[PBE+D4] triclinic GaAlS₃ (P1̄, #2), neutral Ga vacancy, 30-atom cell, μ_i = μ_i(pure element) (remark: doubtful: it includes the strain energy of another functional's geometry): formation energy = 4.07 eV
[GGA-PBEsol] tetragonal Al₂Cd (I4/mmm, #139), neutral Cd vacancy, in the cadmium-rich limit, using a cell of 27 atoms (remark: doubtful: it includes the strain energy of another functional's geometry): formation energy = 0.70 eV
[GGA-PBEsol] Ti5Ge3 (P63/mcm), neutral C interstitial, 32-atom cell, Ti-rich: formation energy = -2.22 eV
[AM05] tetragonal TiRuO₄ (P4̄2₁m, #113), neutral Ru vacancy, 24-atom cell, μ_i = μ_i(pure element) (remark: doubtful: it includes the strain energy of another functional's geometry): formation energy = 4.13 eV
[SevenNet-0 (machine-learned potential)] monoclinic Ba₂As₂Se₅ (P2₁, #4), neutral As vacancy (site 4 of 4), 36-atom cell, μ_i = μ_i(pure element): formation energy = 0.75 eV
[SevenNet-l3i5 (machine-learned potential)] trigonal ScGa₃Al₂N₆ (P3m1, #156), neutral N vacancy (site 6 of 6), 36-atom cell, μ_i = μ_i(pure element): formation energy = 5.55 eV
[SevenNet-l3i5 (machine-learned potential)] CuAl2-type CrSb2 (I4/mcm), neutral Sb vacancy, 24-atom cell, Cr-rich: formation energy = 0.38 eV
[revPBE+D3(BJ)] 3R-gallium(II) selenide, neutral Ga vacancy (site 1 of 2), (0001) biaxial strain ε = +2%, 28-atom cell, Se-rich limit (remark: doubtful: it includes the strain energy of another functional's geometry): formation energy = 1.76 eV
[r²SCAN] trigonal Hf₂ZrCN₂ (P3̄m1, #164), neutral C-on-N antisite defect, 24-atom cell, μ_i = μ_i(pure element): formation energy = 1.48 eV
[SevenNet-l3i5 (machine-learned potential)] tetragonal Mg₂CdZnO₄ (P4mm, #99), neutral Mg-on-Cd antisite defect, 32-atom cell, μ_i = μ_i(pure element): formation energy = -3.76 eV
[GGA-PBEsol] rhombohedral Zr₃Si₃N₈ (R3, #146), neutral Cu interstitial, 28-atom cell, μ_i = μ_i(pure element): formation energy = 3.12 eV
[GGA-PBE] rock salt cadmium(II) oxide, neutral O vacancy, in the cadmium-rich limit, using a cell of 32 atoms (remark: doubtful): formation energy = 0.53 eV
[DFT-LDA] orthorhombic AlGa₂N₃ (Imm2, #44), neutral Al vacancy, 30-atom cell, μ_i = μ_i(pure element) (remark: doubtful: it includes the strain energy of another functional's geometry): formation energy = 10.21 eV
[SevenNet-0 (machine-learned potential)] half-Heusler ZrCoSb, neutral H interstitial, 24-atom cell, μ_i = μ_i(pure element): formation energy = 0.38 eV
[GGA-PBEsol] cubic ruthenium metal (Ru) (Fm3̄m, #225), neutral N interstitial, 27-atom cell, μ_i = μ_i(pure element): formation energy = 0.26 eV
[DFT-LDA] Mg7ZnO8 (C2/m), neutral O interstitial, 32-atom cell, from the pure elements (remark: doubtful: it includes the strain energy of another functional's geometry): formation energy = 1.49 eV
[r²SCAN] triclinic In₄NPAs₂ (P1, #1), neutral N vacancy, 32-atom cell, μ_i = μ_i(pure element): formation energy = 0.60 eV
[MACE-MPA-0 (machine-learned potential)] cubic AuMn (Pm3̄m, #221), neutral Mn vacancy, in the manganese-rich limit, using a cell of 32 atoms: formation energy = 0.52 eV
[MACE-MPA-0 (machine-learned potential)] tetragonal YMgBiSb (P4/nmm, #129), neutral Sb vacancy, 32-atom cell, μ_i = μ_i(pure element): formation energy = 2.01 eV
[PET-OMAD-S (machine-learned potential)] cubic KSc₃VP₄ (P4̄3m, #215), neutral vanadium vacancy, 36-atom cell, μ_i = μ_i(pure element): formation energy = 1.68 eV
[DFT-LDA] spinel Zn2SnO4 (Fd-3m), neutral O vacancy, 28-atom cell, from the pure elements (remark: doubtful: it includes the strain energy of another functional's geometry): formation energy = 3.09 eV
[PET-OMat-S (machine-learned potential)] GeSi2N4 (Pm), neutral N vacancy (site 4 of 8), 28-atom cell, from the pure elements: formation energy = 2.19 eV
[GGA-PBE] trigonal YScInN₃ (P3m1, #156), neutral Li interstitial, 24-atom cell, μ_i = μ_i(pure element) (remark: doubtful: it includes the strain energy of another functional's geometry): formation energy = 2.72 eV
[PET-OMat-S (machine-learned potential)] HfTiN2 (P4/mmm), neutral Ti vacancy, 32-atom cell, from the pure elements: formation energy = 2.36 eV